First-principles data

Be on Ir's site at the top of the slip by 1/6[11-2] on (111) in cubic Ir (No. 225) was studied in DFT (r2SCAN) (remark: not checked against measurements), where its segregation energy at the site closest to the fault plane (negative = bound) equals -0.087 eV, its segregation energy at the lowest-energy site near the fault (negative = bound) equals -0.092 eV and its Δγ per 1% of sites (dilute random solution estimate) equals -6.6 mJ/m².